the gas-phase abstraction Ti(N(CH3)2)2Cl2 + H → Ti(CH3NCH2)(N(CH3)2)Cl2 + H2
functional: r2SCAN-D4//ωB97X-D3(BJ)
remark: the same calculation in ωB97M-V missed its lab check on transition metals' reaction enthalpies
enthalpy of reaction at 298 K: -75.6 kJ/mol

the gas-phase ligand exchange AlH(CH3)Cl + SiH4 → AlH2Cl + SiH3CH3
functional: PBE0-D3(BJ)//ωB97X-D3(BJ)
remark: not checked against measurements
enthalpy of reaction at 298 K: 8.8 kJ/mol

gas-phase protolysis Sc(Me-amd)3 + N2H4 → Sc(Me-amd)2(NH2NH) + HMe-amd, HMe-amd: N,N'-dimethylacetamidine, Me-amd: N,N'-dimethylacetamidinate
functional: r2SCAN-D4//ωB97X-D3(BJ)
remark: the same calculation in ωB97M-V missed its lab check on transition metals' reaction enthalpies
enthalpy of reaction at 298 K: 50.7 kJ/mol

ligand-exchange pathway from InF3 + SiCl4 to InClF2 + SiCl3F in the gas phase
functional: ωB97M-V//ωB97X-D3(BJ)
remark: not checked against measurements
enthalpy of reaction at 298 K: -112.7 kJ/mol
Gibbs free energy of the products relative to the reactants at 100 °C and 1 bar: -119.5 kJ/mol
Gibbs free energy of the products relative to the reactants at 200 °C and 1 bar: -121.3 kJ/mol
Gibbs free energy of the products relative to the reactants at 300 °C and 1 bar: -123.0 kJ/mol
Gibbs free energy of the products relative to the reactants at 400 °C and 1 bar: -124.7 kJ/mol

reaction SiH3N(CH3)2(g) + Si2Cl6(g) → SiH3SiCl3(g) + SiCl3N(CH3)2(g)
functional: PW6B95-D3(BJ)//ωB97X-D3(BJ)
remark: not checked against measurements
enthalpy of reaction at 298 K: -35.1 kJ/mol

the gas-phase ligand exchange Rh(hfac)(CO)2 + Zn(C2H5)2 → Rh(C2H5)(CO)2 + Zn(C2H5)(hfac), hfac: hexafluoroacetylacetonate
functional: PBE0-D3(BJ)//ωB97X-D3(BJ)
remark: not checked against measurements
enthalpy of reaction at 298 K: -7.8 kJ/mol

gas-phase protolysis Ti(N(CH3)2)2Cl2 + HCl → Ti(N(CH3)2)Cl3 + HN(CH3)2
functional: CCSD(T)//ωB97X-D3(BJ)
remark: the same calculation in ωB97M-V missed its lab check on transition metals' reaction enthalpies
enthalpy of reaction at 298 K: -40.3 kJ/mol

Ga(CH3)3 + NH2 → Ga(CH2)(CH3)2 + NH3 (abstraction, gas phase)
functional: PW6B95-D3(BJ)//ωB97X-D3(BJ)
enthalpy of reaction at 298 K: -30.6 kJ/mol

gas-phase abstraction Ir(MeCp)(chd) + F → Ir(cyclo[CH2CHCHCHCHCH])(MeCp) + HF, chd: 1,3-cyclohexadiene
functional: ωB97M-V//ωB97X-D3(BJ)
remark: this method missed its lab check on transition metals' reaction enthalpies
enthalpy of reaction at 298 K: -184.3 kJ/mol
Gibbs free energy of the products relative to the reactants at 100 °C and 1 bar: -193.6 kJ/mol
Gibbs free energy of the products relative to the reactants at 200 °C and 1 bar: -196.4 kJ/mol
Gibbs free energy of the products relative to the reactants at 300 °C and 1 bar: -199.4 kJ/mol
Gibbs free energy of the products relative to the reactants at 400 °C and 1 bar: -202.5 kJ/mol

Nb(CH3)3Cl2 + CH3 → Nb(CH2)(CH3)2Cl2 + CH4 (abstraction, gas phase)
functional: ωB97M-V//ωB97X-D3(BJ)
remark: this method missed its lab check on transition metals' reaction enthalpies; a species has a lower, rearranged form
enthalpy of reaction at 298 K: -33.6 kJ/mol
Gibbs free energy of the products relative to the reactants at 100 °C and 1 bar: -35.3 kJ/mol
Gibbs free energy of the products relative to the reactants at 200 °C and 1 bar: -35.9 kJ/mol
Gibbs free energy of the products relative to the reactants at 300 °C and 1 bar: -36.4 kJ/mol
Gibbs free energy of the products relative to the reactants at 400 °C and 1 bar: -36.9 kJ/mol

gas-phase reaction TaH2I3 + H2 → TaH3I2 + HI
functional: ωB97M-V//ωB97X-D3(BJ)
remark: this method missed its lab check on transition metals' reaction enthalpies
enthalpy of reaction at 298 K: 129.1 kJ/mol
Gibbs free energy of the products relative to the reactants at 100 °C and 1 bar: 111.4 kJ/mol
Gibbs free energy of the products relative to the reactants at 200 °C and 1 bar: 106.3 kJ/mol
Gibbs free energy of the products relative to the reactants at 300 °C and 1 bar: 101.4 kJ/mol
Gibbs free energy of the products relative to the reactants at 400 °C and 1 bar: 96.4 kJ/mol

ligand-exchange pathway from InHF2 + AlH3 to InH2F + AlH2F in the gas phase
functional: CCSD(T)//ωB97X-D3(BJ)
remark: not checked against measurements
enthalpy of reaction at 298 K: -134.5 kJ/mol

ligand-exchange pathway from CoCl2 + AlI3 to CoClI + AlClI2 in the gas phase
functional: ωB97M-V//ωB97X-D3(BJ)
remark: not checked against measurements
enthalpy of reaction at 298 K: -24.8 kJ/mol
Gibbs free energy of the products relative to the reactants at 100 °C and 1 bar: -31.0 kJ/mol
Gibbs free energy of the products relative to the reactants at 200 °C and 1 bar: -32.9 kJ/mol
Gibbs free energy of the products relative to the reactants at 300 °C and 1 bar: -34.7 kJ/mol
Gibbs free energy of the products relative to the reactants at 400 °C and 1 bar: -36.5 kJ/mol

reaction Ti(CH3)Cl3(g) + Si2Cl6(g) → Ti(SiCl3)Cl3(g) + SiCl3CH3(g)
functional: PBE0-D3(BJ)//ωB97X-D3(BJ)
remark: not checked against measurements
enthalpy of reaction at 298 K: -20.3 kJ/mol

the gas-phase abstraction Nb(CH3)3Cl2 + CH3 → Nb(CH3)3Cl + CH3Cl
functional: ωB97M-V//ωB97X-D3(BJ)
remark: this method missed its lab check on transition metals' reaction enthalpies
enthalpy of reaction at 298 K: 9.4 kJ/mol
Gibbs free energy of the products relative to the reactants at 100 °C and 1 bar: -4.7 kJ/mol
Gibbs free energy of the products relative to the reactants at 200 °C and 1 bar: -8.7 kJ/mol
Gibbs free energy of the products relative to the reactants at 300 °C and 1 bar: -12.6 kJ/mol
Gibbs free energy of the products relative to the reactants at 400 °C and 1 bar: -16.4 kJ/mol

ligand-exchange pathway from SiH2(OCH3)2 + AlH3 to SiH3OCH3 + AlH2(CH3O) in the gas phase
functional: PBE0-D3(BJ)//ωB97X-D3(BJ)
remark: not checked against measurements
enthalpy of reaction at 298 K: -25.1 kJ/mol

gas-phase addition of N2H4 to OsO4 to form OsO3(NH2NH)(OH)
functional: ωB97M-V//ωB97X-D3(BJ)
remark: not checked against measurements; a species has a lower, rearranged form
enthalpy of reaction at 298 K: 53.4 kJ/mol
Gibbs free energy of the products relative to the reactants at 100 °C and 1 bar: 107.3 kJ/mol
Gibbs free energy of the products relative to the reactants at 200 °C and 1 bar: 121.9 kJ/mol
Gibbs free energy of the products relative to the reactants at 300 °C and 1 bar: 136.3 kJ/mol
Gibbs free energy of the products relative to the reactants at 400 °C and 1 bar: 150.4 kJ/mol

ligand-exchange pathway from SiH2(CH3)2 + AlH3 to SiH3CH3 + AlH2(CH3) in the gas phase
functional: ωB97M-V//ωB97X-D3(BJ)
remark: not checked against measurements
enthalpy of reaction at 298 K: -1.1 kJ/mol
Gibbs free energy of the products relative to the reactants at 100 °C and 1 bar: -8.9 kJ/mol
Gibbs free energy of the products relative to the reactants at 200 °C and 1 bar: -10.6 kJ/mol
Gibbs free energy of the products relative to the reactants at 300 °C and 1 bar: -12.3 kJ/mol
Gibbs free energy of the products relative to the reactants at 400 °C and 1 bar: -13.9 kJ/mol

gas-phase reaction CoCp(CO)2 + Si(OH)(OSiH3)3 → Co(OH)(CO)2 + Si(OSiH3)3(cyclo[CHCHCHCHCH]), second reactant: a molecular model of a lone silanol; surface modeled: silica
functional: r2SCAN-D4//ωB97X-D3(BJ)
remark: not checked against measurements
enthalpy of reaction at 298 K: 264.1 kJ/mol

gas-phase reaction SiBr3Cl + HCl → SiBr2Cl2 + HBr
functional: CCSD(T)//ωB97X-D3(BJ)
enthalpy of reaction at 298 K: -5.1 kJ/mol

gas-phase protolysis Pt(MeCp)(CH3)3 + (CH3)3CNH2 → Pt((CH3)3CNH)(MeCp)(CH3)2 + CH4
functional: PBE0-D3(BJ)//ωB97X-D3(BJ)
remark: the same calculation in ωB97M-V missed its lab check on transition metals' reaction enthalpies
enthalpy of reaction at 298 K: 29.0 kJ/mol

gas-phase reaction between Al(CH3)2Cl and GeH2 yielding the insertion product Al(GeH2Cl)(CH3)2
functional: CCSD(T)//ωB97X-D3(BJ)
remark: the bond is only partly broken in the product
enthalpy of reaction at 298 K: -109.0 kJ/mol

SnCl4 + GeH3 → SnCl3 + GeH3Cl (abstraction, gas phase)
functional: PW6B95-D3(BJ)//ωB97X-D3(BJ)
enthalpy of reaction at 298 K: -71.8 kJ/mol

gas-phase protolysis ScCp2Cl + HCOOH → Sc(HCOO)CpCl + CpH
functional: PW6B95-D3(BJ)//ωB97X-D3(BJ)
remark: the same calculation in ωB97M-V missed its lab check on transition metals' reaction enthalpies
enthalpy of reaction at 298 K: -30.8 kJ/mol